{"formula": "orthorhombic K2AsH", "sg": "Cmcm, no. 63", "xc": "r²SCAN+rVV10", "1D u_rms(K) at 298 K [Å]": 0.173, "1D u_rms(As) at 298 K [Å]": 0.160, "1D u_rms(H) at 298 K [Å]": 0.246}
{"formula": "ScAg2", "sg": "I4/mmm", "xc": "r²SCAN", "1D u_rms(Sc) at 298 K [Å]": 0.086, "1D u_rms(Ag) at 298 K [Å]": 0.098}
{"formula": "monoclinic CrLiCsO4", "sg": "P21/c, no. 14", "xc": "r²SCAN", "1D u_rms(Cs) at 298 K [Å]": 0.161, "1D u_rms(Li) at 298 K [Å]": 0.143, "1D u_rms(Cr) at 298 K [Å]": 0.122, "1D u_rms(O) at 298 K [Å]": 0.172}
{"formula": "Zr5CuSn3", "sg": "P63/mcm", "xc": "r²SCAN", "1D u_rms(Zr) at 298 K [Å]": 0.080, "1D u_rms(Cu) at 298 K [Å]": 0.126, "1D u_rms(Sn) at 298 K [Å]": 0.078}
{"formula": "stannite-type ZnCu2GeS4", "xc": "r²SCAN", "1D u_rms(Cu) at 298 K [Å]": 0.117, "1D u_rms(Zn) at 298 K [Å]": 0.104, "1D u_rms(Ge) at 298 K [Å]": 0.083, "1D u_rms(S) at 298 K [Å]": 0.089}
{"formula": "Ba2PaO4", "sg": "Pbam", "xc": "r²SCAN", "1D u_rms(Ba) at 298 K [Å]": 0.085, "1D u_rms(Pa) at 298 K [Å]": 0.070, "1D u_rms(O) at 298 K [Å]": 0.097}
{"formula": "tetragonal PtCs2O2", "sg": "I4/mmm, no. 139", "xc": "r²SCAN+rVV10", "1D u_rms(Cs) at 298 K [Å]": 0.145, "1D u_rms(Pt) at 298 K [Å]": 0.130, "1D u_rms(O) at 298 K [Å]": 0.164}
{"formula": "monoclinic Ni19Ge12", "sg": "C2, no. 5", "xc": "r²SCAN", "1D u_rms(Ni) at 298 K [Å]": 0.086, "1D u_rms(Ge) at 298 K [Å]": 0.083}